Calculated properties

- Sn4IrNi3La2 (space group C222), point defect Pb_{Sn} (site 2 of 3), 1 of 12 replaced: r2SCAN density of states within about 0.4 eV of the Fermi energy 0.630 states/eV per atom
- Sn5Ge7 (space group P3), point defect Bi_{Sn} (next to 1 Ge and 3 Sn), 1 of 15 replaced: HSE12s density of states within about 0.4 eV of the Fermi energy 0.167 states/eV per atom
- A15 Ta3Au (space group Pm-3n), Mg substituting for Au, 1 in 8: PBEsol density of states within about 0.4 eV of the Fermi energy 1.061 states/eV per atom
- Pt2Ni2GeSi (space group P4mm), Co substituting for Ni, 1 in 8: HSE06 density of states within about 0.4 eV of the Fermi energy 0.123 states/eV per atom